r2SCAN meta-GGA run on reduced-density amorphous InGaZnO4 (ρ = 5.53 g cm⁻³), O atom (neighbours Zn at 1.96 Å (which has 4 O), In at 2.08 Å (4 O), In at 2.13 Å (5 O), In at 2.46 Å (5 O); 2.51 Å from the defect) at an O vacancy (charge +2; the missing O was bonded to 1 In, 1 Ga and 1 Zn; nearest metals Ga at 2.0 Å, Zn at 2.1 Å, In at 2.3 Å, Ga at 2.6 Å and Ga at 3.3 Å) (remark: not checked against measurements; a learned potential made the glass; includes a lasting rearrangement of the glass; without the cell's charged background, about 0.2 eV higher per unit of positive charge; with the core hole its sign may differ) finished: O 1s binding energy shift in the initial-state approximation, relative to the O mean in the pristine film = 0.77 eV, ΔEB(O 1s, initial state) with respect to the same site in the defect-free cell = 0.72 eV